Simulation summary

LDA run on cubic Sr₂RuH₆ [#225], (110) surface plane, 5.3 Å thick film finished: electron affinity = 1.33 eV
BLYP run on cubic CuTeSe [#198], (001) surface plane, 9.4 Å thick film (remark: doubtful: it includes the strain energy of another functional's geometry) finished: surface formation energy = -0.15 J/m²
HSE run on ZrAu2Al [Fm-3m], (110) surface, 7.0 Å film (remark: doubtful: it includes the strain energy of another functional's geometry) finished: surface formation energy = 1.44 J/m²
r²SCAN-L run on monoclinic HfZrTiN₂ [#8] (remark: doubtful: it includes the strain energy of another functional's geometry) finished: energy of mixing ΔE_mix (reference states: Zr₂TiN₂ and Hf₂TiN₂, both in space group C2/m) = 2.048 meV atom⁻¹
GGA-PBEsol run on rhombohedral SnGe₃S₂Se₂ [#160], (11-20) surface plane, 3.9 Å thick film finished: average nearest-neighbor distance = 2.495 Å, distance between the top and bottom atomic planes of the slab = 2.232 Å, minimum nearest-neighbour distance = 2.430 Å
GGA-PBEsol run on orthorhombic Fe₇Co [#69], (110) surface plane, 4.0 Å thick film finished: electron work function = 4.86 eV
PET-OMAD-S (machine-learned potential) run on cubic Ir₇In [#225], neutral vacant Ir site (next to 12 Ir), in the iridium-rich limit, using a cell of 32 atoms finished: E_f = 2.96 eV
HSE run on Rh3Pt [I4/mmm], (100) surface, 3.8 Å film finished: theoretical band gap Eg = 0.00 eV
mBEEF run on SrCa2Ir [Cmcm], (001) surface, 18.4 Å film finished: density of states within about 0.2 eV of the Fermi energy = 0.490 states/eV per atom
PET-OMat-S (machine-learned potential) run on tetragonal Mg₂Pt₆B [#123], neutral interstitial Ar, 36-atom cell, chemical potentials of the pure elements finished: E_f = 5.23 eV
HSE run on cubic Fr₂NaAsBr₆ [#225], (110) surface plane, 11.7 Å thick film finished: theoretical band gap Eg = 3.13 eV
r²SCAN run on Pd2InAl [P4/mmm], (110) surface, 17.3 Å film finished: surface formation energy = 1.09 J/m²
B3LYP run on orthorhombic Ba₂Sc₂O₅ [#46] finished: theoretical widest gap in the density of states around EF = 4.583 eV, theoretical E_LUMO − E_HOMO = 4.583 eV
HSE run on rhombohedral Ti₃Mo₃Al₂ [#155], (10-10) surface plane, 8.1 Å thick film finished: theoretical band gap Eg = 0.00 eV
SevenNet-l3i5 (machine-learned potential) run on tetragonal Ba₂Sn₂S₅O [#139] finished: ΘD (elastic) = 293.0 K
GGA-PBEsol run on orthorhombic Na₃Ca₂BiO₆ [#70], (001) surface plane, 10.0 Å thick film finished: theoretical band gap Eg = 1.64 eV
GGA-PBEsol run on tetragonal WIr [#123], (110) surface plane, 5.8 Å thick film finished: surface formation energy = 3.85 J/m²
HSEsol run on orthorhombic BaCu₂Te₂ [#62], (010) surface plane, 6.6 Å thick film finished: ionization energy = 4.35 eV
LDA run on Cd3Zn2SSe4 [Cm], neutral Se vacancy (next to 3 Cd and 1 Zn), 30-atom cell, from the pure elements (remark: doubtful: it includes the strain energy of another functional's geometry) finished: E_f = 2.89 eV
GGA-PBEsol run on orthorhombic CsAlSe₂ [#40], Pb atom occupying an Al lattice site, 1 out of 8 finished: theoretical widest gap in the density of states around EF = 2.129 eV, theoretical E_LUMO − E_HOMO = 0.242 eV
r²SCAN run on tetragonal La₂Pd₂Ge [#127] finished: density of states within about 0.2 eV of the Fermi energy = 0.572 states/eV per atom
HSE run on tetragonal SrCuSF [#129], (100) surface plane, 13.6 Å thick film finished: electron affinity = 1.78 eV
WC run on cubic VRhSb [#216] finished: magnetic moment = 0.33 Bohr magnetons per atom
GGA-PBEsol run on SrCoSi [P4/nmm], neutral Sr vacancy, 24-atom cell, from the pure elements finished: E_f = 2.52 eV
r²SCAN run on trigonal Pd₂Ag₇ [#162], (0001) surface plane, 20.8 Å thick film finished: density of states within about 0.2 eV of the Fermi energy = 0.293 states/eV per atom
SOGGA run on Cr3Si-type Ti₃Pt, Ge atom occupying a Ti lattice site, 1 out of 24 (remark: doubtful: it includes the strain energy of another functional's geometry) finished: energy of substitution = -0.33 eV
HSE run on tetragonal Cu₃InSe₄ [#121], (100) surface plane, 5.6 Å thick film finished: electron affinity = 4.08 eV
HSEsol run on orthorhombic Ag₃VTe₄ [#31] (remark: doubtful) finished: theoretical widest gap in the density of states around EF = 0.725 eV, theoretical E_LUMO − E_HOMO = 0.725 eV
GGA-PBEsol run on monoclinic Ba₄Ca₂SnGeTe₈ [#12] finished: volume per atom = 35.7 Å³/atom
WC run on tetragonal VMoTaO₆ [#113], (101) surface plane, 8.3 Å thick film finished: electron affinity = 4.46 eV
HISS run on trigonal Nb₄V₂C₃ [#157], (10-10) surface plane, 9.1 Å thick film finished: theoretical band gap Eg = 0.00 eV
r²SCAN run on cubic HfPdAgIn [#216], (110) surface plane, 9.3 Å thick film finished: density of states within about 0.2 eV of the Fermi energy = 0.640 states/eV per atom